Computed values

Within r2SCAN+rVV10, Tl2ZrSeS2 (space group P2_1/m, No. 11) is found to have a mean Bader basin volume (Tl) of 29.3 Å³, a mean Bader basin volume (Zr) of 12.9 Å³, a mean Bader basin volume (Se) of 30.7 Å³ and a mean Bader basin volume (S) of 27.2 Å³.